Task: estimate the r2SCAN meta-GGA result for Ca$_{3}$AlN$_{3}$ (space group P2$_{1}$/c, monoclinic).
Answer: bulk modulus 103 GPa

Task: estimate the r²SCAN+rVV10 result for GaSiO$_{3}$ (space group C2/c, monoclinic).
Answer: bulk modulus 137 GPa